Computed values

| formula | system | theory | remark | out-of-plane IR intensity per cell [km/mol] |
|---|---|---|---|---|
| OH-terminated α-cristobalite SiO2(101) with 4.9 single Si-OH groups per nm² | band of the Si-O stretch of OH bonded to Si (mixed with the bend of OH bonded to Si; motion of the slab's own bonds; the lower in wavenumber of 2 such; one mode per cell) at the reacting site before the step Ga-O-H* + HfCl4 → Ga-O-HfCl3* + HCl (earlier: GaMe3 binds at O-H and loses Me as CH4, then H2O replaces the grafted group's Me with OH, releasing CH4 (twice)), 1.6 nm² surface cell | PBEsol | not checked against measurements; another conformer than in r2SCAN+rVV10 | 23 |